DFT results

| Crystal | System | Method | Remark | Quadrupole coupling C_Q of ¹⁷O [MHz] |
|---|---|---|---|---|
| amorphous oxide with a metal composition of In:Ga:Zn = 2:1:3 | O atom (bonded to 1 In and 3 Zn; 3.69 Å from the defect) at interstitial H (charge +1; as a hydroxyl; nearest metals Zn at 2.3 Å, Zn at 2.3 Å, Zn at 2.7 Å, Zn at 2.7 Å and Ga at 2.8 Å) | HSE06 on r2SCAN geometries | such values missed their lab check; a learned potential made the glass | 4.90 |